First-principles data

Crystal  Space group  System  Theory  Remark  Result
Al7As2P2Sb3  I-4m2  -  DFT-r2SCAN  -  conduction-band effective mass 0.26 mₑ
La5Te  P4/mmm  -  HISS  -  average DOS within approximately ±0.2 eV of the Fermi level 0.875 states/eV per atom
GeIr2Zn  Fm-3m  -  DFT-r2SCAN  -  theoretical density 15.73 g/cm³; mean NN distance 2.616 Å; cell length a 6.042 Å; mean distance between the iridium site and the 8 closest atoms 2.616 Å
S2SeTeZn4  P4mm  -  DFT-r2SCAN  -  E_form -0.53 eV atom⁻¹
AgBaSbSe3  P21/m  -  DFT-PBEsol  -  conduction-band effective mass 0.26 mₑ
barium metasilicate  R-3m  uniaxially strained by -4.5% along [1-100], zero transverse strain  AM05  -  elastic strain energy 23.75 meV/atom; tension-positive uniaxial stress -15.07 GPa
Mn2S4Sn  Cmmm  +1.5% shear deformation between [010] and [100]  DFT-PBEsol  -  average DOS within approximately ±0.2 eV of the Fermi level 0.120 states/eV per atom; maximum site-projected spin moment 4.107 Bohr magnetons; elastic strain energy 0.490 meV/atom; stress in shear 0.556 GPa
stannite-type CuMn2InSe4  I-42m  -  r²SCAN+rVV10  -  maximum site-projected spin moment 4.330 Bohr magnetons
Cd3Zn2Se2Te3  R3m  +1.5% biaxial strain in the (0001) plane  DFT-r2SCAN  without LO-TO splitting  maximum zone-center phonon frequency (no LO-TO splitting) 215 cm⁻¹
Ca3Zn5O8  P3m1  -  DFT-r2SCAN  -  lowest zone-center optical phonon frequency (negative if imaginary) 22.71 cm⁻¹; directionally averaged lattice thermal conductivity κL at 300 K 6.910 W m⁻¹ K⁻¹; phonon thermal conductivity perpendicular to the c-axis at 300 K 8.784 W m⁻¹ K⁻¹; lattice thermal conductivity κL along c at 300 K 3.161 W m⁻¹ K⁻¹; mean κ_lat of the monoisotopic crystal at T = 300 K 7.041 W m⁻¹ K⁻¹
HgMg4SSe4  R3m  -  r²SCAN+rVV10  -  reciprocal of the direction-averaged inverse hole effective mass 0.369 mₑ
CsSeTeY  R3m  -  PET-OMat-S (machine-learned potential)  -  compression modulus 30 GPa
Hg3Y4Zn  P4/mmm  under 8 GPa  HISS  -  cell volume per atom 22.7 A^3/atom
HfP4Zr3  Pm-3m  -  DFT (LDA)  -  average DOS within approximately ±0.2 eV of the Fermi level 0.402 states/eV per atom
ZrTiSi  P-62m  -  PET-OMat-S (machine-learned potential)  without LO-TO splitting  maximum zone-center phonon frequency (no LO-TO splitting) 421 cm⁻¹
BaClPSr  R3m  -  DFT-HSE06  -  computed smallest valence-to-conduction band gap at the same k-point 2.187 eV
AlCuLiSc  F-43m  -  DFT-HSE06  -  Hill-averaged shear modulus GH 67.08 GPa; Young's modulus E in the Hill approximation 157.8 GPa; elastic stiffness coefficient c11 143.7 GPa; elastic stiffness coefficient c12 50.12 GPa; elastic stiffness coefficient c44 85.42 GPa; isotropic Poisson ratio (VRH) 0.176
InO3Sc  Pna21  -  DFT-r2SCAN  -  cell volume per atom 11.8 A^3/atom
Co2P2Y  I4/mmm  -  DFT-PBEsol  -  cell volume per atom 13.4 A^3/atom
A15 V3Sn  Pm-3n  +0.5% biaxial strain in the (001) plane  CHGNet 0.3.0 (machine-learned potential)  -  elastic strain energy 0.334 meV/atom; average in-plane stress (tensile positive) 0.745 GPa
Ba3Hf3P4Sb2  P-1  -  optB86b-vdW  doubtful: it includes the strain energy of another functional's geometry  E_form -1.03 eV atom⁻¹
VWS2Se2  Cm  -  rVV10  -  E_form -0.74 eV atom⁻¹
SrCaMgAsSb  Cmc21  -  DFT-r2SCAN  doubtful: two programs disagree under PBEsol  reciprocal of the direction-averaged inverse hole effective mass 0.631 mₑ
Al3Ca2Rh  R-3m  -  DFT-PBEsol  -  E_form -0.51 eV atom⁻¹